Calculated properties

formula  case  method  remark  ΔQ relative to Ti self-diffusion (ΔE_m − E_b, vacancy mechanism, E_b > 0 for attraction) [eV]
Be substituting for Ti in amorphous Ru50Ti50  sample mean, one value per site  RPBE on r2SCAN geometries  the same calculation in r2SCAN missed its lab check; a learned potential made the glass; only 1 site gave a value; sites were chosen for an easy hop of the host's atom  -0.29
Au on Ti's site in amorphous TiN  mean over sites  RPBE on r2SCAN geometries  not checked against measurements; a learned potential made the glass; some hops differ from the host atom's; other atoms move most in some hops; some hops don't start from their lowest state; only 2 sites gave a value; sites were chosen for an easy hop of the host's atom  -1.21
Sb substituting for Ti in amorphous Ru50Ti50  sample mean, one value per site  PBEsol on r2SCAN geometries  the same calculation in r2SCAN missed its lab check; a learned potential made the glass; only 1 site gave a value; sites were chosen for an easy hop of the host's atom  -0.53
B substituting for Ti in amorphous TiB2  sample mean, one value per site  r2SCAN  not checked against measurements; a learned potential made the glass; some hops don't start from their lowest state; some hops differ from the host atom's; some hops end in hardly any well; only 2 sites gave a value; sites were chosen for an easy hop of the host's atom  -0.83